According to B3LYP-D4/C-PCM, the second intermediate in the aqueous oxidation of the Ge-Si bond of Ge(OSiH3)(SiH3)2-SiH3 (a cluster model of SiGe under its native oxide) by H2O2 (3 further explicit waters, etchant at 1 mol/L, multistep oxidation; at this point: with the bond broken and nothing in its place) has a Ge-Si distance (bond to the leaving group) of 4.579 Å.

According to ωB97M-V/SMD//B3LYP-D4 with no outer waters and a literature proton hydration energy, the dissociation of [WO2Cl2(OH)(H2O)]⁻ into [WO2Cl2(OH)2]²⁻ and H⁺ in water (remark: this method missed its lab check; the method's mean absolute error on like measurements is 4.1 log units) has a pKa at 25 °C of 3.2 and a standard Gibbs energy of reaction at 25 °C of 18.4 kJ/mol.

At the LC-ωPBE-D3(BJ)/SMD//B3LYP-D4 level, the aqueous cleavage of the Si-C bond of Si(OH)3-CH2SiH3 (a cluster model of SiC or SiCO) by F⁻ (1 further explicit water, etchant at 1 mol/L, associative path) (remark: this method missed its lab check; with so few waters the separated reactants lie too high, so the etchant seems too reactive) shows a Gibbs energy of the reactant complex relative to the separated reactants (25 °C) of -7.5 kJ/mol, a Gibbs energy of the first transition state relative to the separated reactants (Si-F forms, 25 °C) of 19.6 kJ/mol, a Gibbs energy of the intermediate relative to the separated reactants (adduct, 25 °C) of 10.0 kJ/mol, a Gibbs energy of the second transition state relative to the separated reactants (Si-C breaks and H transfer, 25 °C) of 111.3 kJ/mol and a Gibbs energy of the product complex relative to the separated reactants (25 °C) of -68.5 kJ/mol.

At the DD-r2SCAN level, substitutional Na on the Hf site (Na_Hf) in monoclinic hafnium(IV) oxide (net spin 2 μB at charge +1 and 1 μB at charge 0) (remark: the same atoms are lower as another defect; from an extrapolated curve; such values missed their lab check) shows a relaxation energy (charge +1, from the geometry of charge 0) of 1.37 eV.